First-principles data

Hf3TiPoTe (P4mm); r2SCAN+D4 (remark: the magnetic order is undecided); largest atomic moment 0.11 μB; magnetisation 0.00 T; size of the spin polarisation at Fermi level 6 %; lead of parallel spins over the best other order -1 meV per magnetic atom